First-principles data

formula; symmetry; system; functional; remark; result
AgLiCl2; R-3m; -0.5% uniaxial strain along [0001]; PBE+D3; -; calculated direct band gap 3.111 eV
CoNiN2Cl2; Amm2; -; DFT-LDA; "not the ground state; doubtful: it includes the strain energy of another functional's geometry"; heat of formation 0.1 eV/atom